{"compound": "the reactant complex of the gas-phase protolysis Ir(CH2CHCHCH2)Cp + HCl → Ir(CH2CHCHCH2)Cl + CpH", "system": "singlet", "method": "ωB97X-D3(BJ)", "entropy at 298 K and 1 bar relative to the separated reactants [J/(mol K)]": -127.2, "total Hirshfeld charge on the first reactant's atoms [e]": 0.10}
{"compound": "product complex of the gas-phase silylation Ru(CH2CHCH2)2(cod) + SiH4 → Ru(CH2CHCH2)(SiH3)(cod) + CH3CHCH2", "system": "singlet; cod: 1,5-cyclooctadiene", "method": "ωB97X-D3(BJ)", "entropy at 298 K and 1 bar relative to the separated reactants [J/(mol K)]": -143.5, "C-Si distance (shorter additional bond between the two reactants) [Å]": 2.64, "C-Si Mayer bond order (shorter additional bond between the two reactants)": 0.20, "C-Si distance (longer additional bond between the two reactants) [Å]": 2.70, "C-Si Mayer bond order (longer additional bond between the two reactants)": 0.14, "total Hirshfeld charge on the first reactant's atoms [e]": 0.14}
{"compound": "reactant complex of the gas-phase abstraction Rh(EtCp)(CO)2 + NH2 → Rh(cyclo[C(CHCH3)CHCHCHCH])(CO)2 + NH3", "system": "doublet spin state", "method": "ωB97X-D3(BJ)", "entropy at 298 K and 1 bar relative to the separated reactants [J/(mol K)]": -127.4, "Rh-N distance (additional bond between the two reactants) [Å]": 2.97, "Rh-N Mayer bond order (additional bond between the two reactants)": 0.13, "total Hirshfeld charge on the first reactant's atoms [e]": 0.07, "net spin population on the first reactant's atoms": 0.14}